Formula; Case; Theory; Remark; Result
β-silicon carbide; C–O defect pair (C_{Si}–O_{C}), ground-state configuration in each charge state; DD-r2SCAN; not checked against measurements; "lowest eigenvalue of the elastic dipole tensor in charge state +2, with the Fermi level at the VBM (positive for lattice expansion) -21.7 eV; middle eigenvalue of the elastic dipole tensor, charge state +2, E_F at the valence band maximum (positive for lattice expansion) -21.7 eV; largest principal value of the elastic dipole tensor in charge state +2 with the Fermi level at the VBM (positive for lattice expansion) 4.4 eV"
m-hafnium oxide; N–Ti defect pair (N_{O}–Ti_{Hf}), ground-state configuration in each charge state; r²SCAN; not checked against measurements; "lowest eigenvalue of the elastic dipole tensor in charge state -1, with the Fermi level at the VBM (positive for lattice expansion) -8.4 eV; middle eigenvalue of the elastic dipole tensor, charge state -1, E_F at the valence band maximum (positive for lattice expansion) -2.8 eV; largest principal value of the elastic dipole tensor in charge state -1 with the Fermi level at the VBM (positive for lattice expansion) -0.7 eV"